Calculated properties

LiGaAs$_{2}$O$_{7}$ (space group C2), neutral O vacancy defect (Vac$_{O}$) (site 1 of 4), 33-atom cell by DD-r2SCANH -> computed largest energy gap near the Fermi level 4.988 eV, computed E$_{LUMO}$ − E$_{HOMO}$ 4.988 eV
scheelite calcium tungsten oxide, Fe-on-W substitution (Fe$_{W}$), 25% Fe by PBE0 -> computed largest energy gap near the Fermi level 4.262 eV, computed E$_{LUMO}$ − E$_{HOMO}$ 4.262 eV, net μ$_{spin}$ per cell 2 μ_B, largest on-site spin moment 1.518 μ_B
AlN (space group F-43m), Ni substituting for Al, 1 in 27 by CAM-B3LYP (remark: doubtful) -> computed largest energy gap near the Fermi level 5.788 eV; vs experimental value: undoped AlN (zincblende, F-43m): band gap = 5.34 eV
RaThN2 (space group P63/mmc) by hybrid DFT (HSE06) -> computed largest energy gap near the Fermi level 1.216 eV, computed E$_{LUMO}$ − E$_{HOMO}$ 1.216 eV